At the the study of adsorption in HSE06+D4 (starting from r2SCAN's structures) level, a (0001)-oriented surface of TiCu3 (P6_3/mmc, hexagonal) (remark: on one of two sides that nearly tie) shows a H adsorption energy (HSE06+D4) of -0.19 eV and a difference in adsorption energies (H minus OH) at the HSE06-D4 level of 0.20 eV.